At the DFT-r2SCAN level, Zn2Ir4Sr3 (space group C2/m, #12) shows an average partial charge on strontium by Bader partitioning of 1.33 e, an average partial charge on iridium by Bader partitioning of -1.03 e and an average partial charge on zinc by Bader partitioning of 0.07 e.

According to r²SCAN+rVV10, KGaSe3 (space group P1) has an electron effective mass m_n* (density of states) of 1.9 m_0, a 300 K effective density of conduction-band states N_C of 6.3e+19 cm^-3, an energy separation between the two lowest conduction bands of 0.33 eV, a m_h* of 2.1 m_0, a m_dh* of 3.0 m_0 and an effective density of states in the valence band at 300 K of 1.3e+20 cm^-3.

According to DFT-r2SCAN, PtZr (space group Pnma, #62) has a wavelength of the reflectance dip of 410 nm and a R at the reflectance dip of 41 %.

At the DFT-r2SCAN level, Ga4Mg4Sr3 (space group Immm, #71) shows a Sr 4d projected DOS at the Fermi level (states/eV per Sr atom) of 0.68, a Ga 4s projected DOS at the Fermi level (states/eV per Ga atom) of 0.017 and a Ga 4p projected DOS at the Fermi level (states/eV per Ga atom) of 1.02.

At the DFT-HSE06 level, PtRb2FrO2 (space group Pnnm, #58) shows a calculated minimum direct band gap of 1.71 eV.

According to r²SCAN+rVV10, Mn3TeS8 (space group R-3m, #166) has a maximum ρλ over the transport axes of 83.8 ×10⁻¹⁶ Ω m² and a charge-current spin polarization P_j of 100 %.

According to r²SCAN+U, PuUTl2Br8 (space group P2/m, #10) has a magnetization M of 0.67 μB/atom.

At the DFT-r2SCAN level, VTi3C3 (space group Cmcm, #63) shows a ΔE_f of -0.82 eV atom⁻¹.

According to DFT-r2SCAN, RuNa3O4 (space group C2/m, #12) has an average atomic basin volume of sodium from Bader analysis of 7.9 Å^3, an average atomic basin volume of ruthenium from Bader analysis of 10.3 Å^3 and an average atomic basin volume of oxygen from Bader analysis of 14.8 Å^3.

According to r²SCAN+rVV10, Pb2Cs3Br9 (space group P-3m1, #164) has a CIELAB lightness of 36, a CIELAB a* (+ red, − green) of 9, a CIE b* of -17 and a C* of 19.

At the DFT-r2SCAN level, TaBa2N3 (space group Cmce, #64) shows a convex hull distance ΔE_hull of 0.0 meV per atom, a cohesive energy (E_coh) of 5.72 eV atom⁻¹, a ρ of 6.76 g/cm³ and a DFT+SOC formation energy of -1.316 eV atom⁻¹.

At the DFT-r2SCAN level, Tl3LiF4 (space group Pmn2_1, #31) shows a convex hull distance ΔE_hull of 46 meV per atom, a cohesive energy (E_coh) of 3.58 eV atom⁻¹, a ρ of 7.47 g/cm³ and a DFT+SOC formation energy of -2.094 eV atom⁻¹.

At the r²SCAN+rVV10 level, NaSr2AcTe4 (space group P2/m) shows an electron effective mass of 0.42 m_0.

According to r²SCAN+rVV10, SnAu2BaSe4 (space group C222_1, #20) has a K_0 of 34 GPa.

According to DFT-HSE06, C13H9N3O5 (space group P2_1, #4) has a calculated band-gap energy of 2.96 eV.

According to DFT-r2SCAN, Al6AgCa2 (space group C2/m, #12) has a main component V_zz of the EFG tensor at Ca of 0.81 ×10²¹ V/m², a η of the EFG at Ca of 0.30, an absolute value of the nuclear quadrupole coupling constant of calcium of 0.800 MHz, a highest Ca NQR frequency of 0.170 MHz, a main component V_zz of the EFG tensor at Ag of -0.84 ×10²¹ V/m² and a η of the EFG at Ag of 0.59.